Calculations on the reaction SiH3* → SiH2* + H* (further dissociation; following SiH4 → SiH3* + H*; the grafted Si is bonded to three Ru of the surface) on clean Ru(0001) (1.01 nm² supercell) with r2SCAN+rVV10 (remark: other bonds change too) yield a Bader atomic charge Q(Ru) of the reacting atom in the transition-state structure of -0.01 e, a Bader atomic charge Q(Si) of the reacting atom in the transition-state structure of 1.37 e and a Bader atomic charge Q(H) of the reacting atom in the transition-state structure of -0.18 e. Calculations on an In atom (bonded to 6 O; 3.56 Å from the defect) at interstitial H (charge -1; as H on metal; nearest metals Zn at 1.7 Å, In at 1.9 Å, Zn at 2.4 Å, In at 3.1 Å and Ga at 3.5 Å) in glassy InGaZnO<sub>4</sub> with DFT-r2SCAN (remark: not checked against measurements; a learned potential made the glass; usually not the lowest form at this charge; without the cell's charged background, about 0.2 eV higher per unit of positive charge; with the core hole its sign may differ) yield an initial-state In 1s core-level binding energy shift relative to the In average in the defect-free film of -0.19 eV and an In 1s BE shift (initial state only, same atom, defective minus pristine) of -0.14 eV. With transition-state theory on RPBE//r2SCAN+rVV10, we obtain for the etch step (*Si)2(*SiH)Si(CH3) + HF(g) → (*Si)2SiF(CH3) + *SiH2 (HF breaking the Si-Si dimer bond) on Si(100)-(2×1), with one H on each dimer atom (1.18 nm² cell) (remark: r2SCAN+rVV10 missed its lab check on barriers) a base-10 logarithm of the reaction rate in s⁻¹ per unoccupied site, starting from the gaseous reactant at 1 Torr and 25 °C of -24.7, a base-10 logarithm of the reaction rate in s⁻¹ per unoccupied site, starting from the gaseous reactant at 1 Torr and 250 °C of -12.8 and a base-10 logarithm of the reaction rate in s⁻¹ per unoccupied site, starting from the gaseous reactant at 1 Torr and 600 °C of -6.4. With transition-state theory on ωB97M-V//r2SCAN+rVV10, we obtain for the reaction O-H* + RuCp2 → O-Ru(C5H5)* + CpH (RuCp2 = bis(cyclopentadienyl)ruthenium) at a full inhibitor layer of acetic acid (bound by AcOH + OH* → C2H3O2* + H2O; 3.4 per nm²), less one molecule per cell, on amorphous SiO<sub>2</sub> with 4.1 OH per 100 Å² of surface (10 Pa gas pressure, 1.45 nm² cell) (remark: not checked against measurements; one patch of a glass that a learned potential made; the slab has a lower form; with estimated vibrations) a log10 of the site-normalised net rate (s⁻¹) at 150 °C, parallel reactions not considered of -24.2, a log10 of the site-normalised net rate (s⁻¹) at 250 °C, parallel reactions not considered of -19.8 and a log10 of the site-normalised net rate (s⁻¹) at 350 °C, parallel reactions not considered of -16.7. With LAK on r2SCAN geometries, we obtain for an In atom (neighbours O at 2.07, 2.07, 2.16, 2.22 and 2.35 Å; nearest metal Zn at 3.16 Å; 4.99 Å from the defect) at an O vacancy (charge +1; the missing O was bonded to 2 In and 2 Zn; nearest metals Zn at 1.8 Å, In at 2.1 Å, Zn at 2.2 Å, In at 2.9 Å and Zn at 3.0 Å) in amorphous In-Zn-O with In:Zn = 1:3 (remark: not checked against measurements; a learned potential made the glass; it may ionize in a larger cell; the isotropic part lacks core polarization; this form is never the stable one in HSE06) a ¹¹⁵In hyperfine tensor average (A<sub>xx</sub> + A<sub>yy</sub> + A<sub>zz</sub>)/3 of 28.0 MHz, a ¹¹⁵In hyperfine coupling tensor principal component (smallest in magnitude) of 25.5 MHz, a ¹¹⁵In hyperfine coupling tensor principal component (intermediate in magnitude) of 25.8 MHz and a ¹¹⁵In A-tensor principal value (largest by absolute value) of 32.6 MHz. With DFT-PBEsol, we obtain for the band of the skeletal bend at Hf bonded to five O (mixed with the Hf-O stretch of O bonded to C and two Hf; the lower in wavenumber of 2 such; 2 modes per cell) at the reacting site after the step O-H* + Hf(OMe)4 → O-Hf(OMe)3* + MeOH on hydroxylated m-HfO<sub>2</sub>(-111) with 2.3 terminal and 2.3 bridging OH groups per nm² (1.3 nm² surface cell) (remark: such values missed their lab check in r2SCAN+rVV10; the product may have lower forms; less sure, as it couples to atoms that were held) an intensity-weighted band centre (harmonic) of 328 cm⁻¹. Calculations on an In atom (neighbours O at 2.13, 2.18, 2.24, 2.27 and 2.27 Å; H at 1.84 Å; nearest metal Zn at 2.85 Å; 1.84 Å from the defect) at interstitial H (charge -1; as H on metal; nearest metals In at 1.8 Å, Zn at 2.2 Å, Zn at 2.5 Å, Zn at 3.2 Å and In at 3.3 Å) in amorphous mixed oxide of indium, gallium and zinc in the atomic proportions 5:1:6 with LAK on r2SCAN geometries (remark: such values missed their lab check, which had only other elements; a learned potential made the glass; usually not the lowest form at this charge) yield a ¹¹⁵In NQCC (C_Q) of -252 MHz and a η (EFG) of 0.48. Calculations on the reaction Mo(C6H6)2(g) + 6 CH3CH2OH(g) → Mo(s) + 6 CH3CHO(g) + 6 C2H4(g) with RPBE//rev-vdW-DF2 (remark: this method missed its lab check, putting depositions too far uphill) yield an E<sub>elec</sub>(products) − E<sub>elec</sub>(reactants) of 3.34 eV, a ΔG at 200 °C with each gas at 1 bar of -1.84 eV, a ΔG at 300 °C with each gas at 1 bar of -2.75 eV and a ΔG at 400 °C with each gas at 1 bar of -3.67 eV. With ωB97X-D3(BJ), we obtain for the transition state of the gas-phase reaction MoCl5 + cyclo[NHSiH2NHSiH2] → Mo(NHSiH2NHSiH2Cl)Cl4 (doublet path; second reactant: a molecular model of a silazane ring of two Si; surface modeled: silicon nitride) a Mo···Cl separation in the bond undergoing cleavage of 2.52 angstrom, a breaking-bond Mo-Cl MBO of 0.64, a Si···N separation in the bond undergoing cleavage of 2.01 angstrom, a breaking-bond Si-N MBO of 0.60, a length of the forming Mo–N bond of 2.07 angstrom and a Mo–N Mayer bond order (forming bond) of 0.69. With PW6B95-D3(BJ)//ωB97X-D3(BJ), we obtain for the metathesis reaction SiHCl<sub>3</sub> + Al(C<sub>2</sub>H<sub>5</sub>)<sub>3</sub> → SiCl<sub>3</sub>CH<sub>2</sub>CH<sub>3</sub> + AlH(C<sub>2</sub>H<sub>5</sub>)<sub>2</sub> in the gas phase (remark: not checked against measurements) a ΔH<sub>rxn</sub> at 298 K of -27.7 kJ mol⁻¹. With r2SCAN+rVV10, we obtain for phenol adsorbed on bare Rh(111) (coverage 1.01 per nm², intact) (remark: this method missed its lab check) an E<sub>ad</sub> (negative values indicate attraction to the surface) of -2.88 eV. With DD-PBE0 + transition-state theory with r2SCAN prefactors, we obtain for V_O in a-Ga<sub>2</sub>O<sub>3</sub> (S2 (180-atom structural model)) (remark: a learned potential made the glass; not checked against measurements) a log10 D (cm²/s) at 100 °C, E<sub>F</sub> at the CBM, with trapping in charge state 0 of -48.7, a log10 D (cm²/s) at 200 °C, E<sub>F</sub> at the CBM, with trapping in charge state 0 of -38.6, a log10 D (cm²/s) at 300 °C, E<sub>F</sub> at the CBM, with trapping in charge state 0 of -32.0 and a log10 D (cm²/s) at 400 °C, E<sub>F</sub> at the CBM, with trapping in charge state 0 of -27.3. With LAK, we obtain for BaCd2 [Imma] (r2SCAN structure, axes a < b < c) an average Fermi velocity of 5.04 ×10⁵ m/s. Calculations on Al_i in a-SiCN:H ([H] = 39 at.%) (lowest-energy site per supercell, averaged over supercells) with DD-PBE0 on r2SCAN geometries (remark: not checked against measurements; the glass is a bond-switching model) yield a (3+/+) thermodynamic transition level above the valence band edge of 0.88 eV. Calculations on 4H-SiC (P63mc) doped with bismuth to 1.3×10²¹ cm⁻³ (2.78% of the silicon sites) (charge-neutral periodic doping, quasicubic site bonded to 4 carbon atoms, cell fixed to the undoped r2SCAN lattice, dopant site symmetry 3m, no spin-orbit interaction) with HSE06 on r2SCAN geometries (remark: not checked against measurements; another form is close in energy, and other methods may prefer it; its carriers are neither clearly free nor bound) yield a VBM shift upon doping, with host-core alignment of -0.023 eV, an unfolded spectral weight of the valence band maximum of 94 %, an atom-projected weight of Bi at the valence band edge E<sub>V</sub> of 2.0 %, a doping-induced conduction band edge shift (aligned at the host cores) of -0.173 eV, an unfolded spectral weight of the conduction band minimum of 90 % and a CBM weight on Bi of 15 %. Calculations on the reaction cyclo[CCCHCHCHCH]* → cyclo[CCCCHCHCH]* + H* on Si-terminated tetragonal WSi2(112) with rev-vdW-DF2 (remark: a much lower path may exist) yield a C-H separation at the saddle point for the dissociating bond of 1.23 angstrom, an imaginary frequency of the transition state (magnitude, rigid slab) of 96 cm⁻¹, a net QTAIM charge on the adsorbate in the transition state of -1.97 e and a zero-point energy correction to the forward activation energy of -0.16 eV.